At the r2SCAN level, Rh2PaY2 in C2/c (remark: the magnetic order is undecided) shows a largest atomic moment of 0.04 μB, a magnetisation of 0.02 T, a size of the spin polarisation at Fermi level of 11 % and a lead of parallel spins over the best other order of 2 meV per magnetic atom.
According to r²SCAN+U, RuNiZnO4 in P4_122 has a largest atomic moment of 1.64 μB, a magnetisation of 0.00 T and a lead of parallel spins over the best other order of -38 meV per magnetic atom.
At the r²SCAN+rVV10 level, CuAuTa2Se5 in P21/m shows a formation energy of -0.64 eV/atom.
At the r2SCAN level, Al2SiO5 in Pnnm shows a net magnetic moment of 0.00 μB/atom.
According to r2SCAN, AgZr2B3 in P-3m1 has a shear strain at the peak stress of 5 % and an ideal shear strength of the (001) planes along a of 3.0 GPa.
According to r2SCAN, Mn2CaGe2H in P4/mmm has a density of 5.23 g/cm³, an energy above competing phases of 1 meV/atom, a cohesive energy of 3.55 eV/atom and a states at Fermi level of 0.19 per eV per atom.
According to r2SCAN, a (110)-oriented AlTiMn2 surface in Fm-3m has a surface energy of 1.75 J/m2.
According to r2SCAN, Lu2CaSrO5 in Cmc2_1 has a calculated band gap of 3.69 eV.
At the r²SCAN+rVV10 level, FrHgSb in P63/mmc (remark: without spin-orbit coupling) shows a calculated band gap of 0.00 eV.
At the r2SCAN level, V2MnB2 in P4/mbm shows a volume of 9.2 Å³/atom.
According to r²SCAN+U, Ru3CuO12 in R3c has a density of 3.12 g/cm³ and an energy above competing phases of 63 meV/atom.
According to r²SCAN+rVV10, WCu4Se5 in I4/mmm has a largest atomic moment of 0.86 μB, a magnetisation of 0.00 T, a size of the spin polarisation at Fermi level of 0.00 % and a lead of parallel spins over the best other order of -74 meV per magnetic atom.
At the a test of r²SCAN+U's magnetic order (no splitting calculated) level, NiCu2O2 in C2/c (remark: not an altermagnet) shows a mean altermagnetic splitting in HSE06 of 0.000 eV.
At the r²SCAN+U level, Co13Cu5O24 in C2 shows a volume of 9.3 Å³/atom.
According to r2SCAN, Mn2Mo in P6_3/mmc has a formation energy of 0.10 eV/atom.
According to r2SCAN, Mo2YN5 in P-1 has a formation energy of -0.78 eV/atom.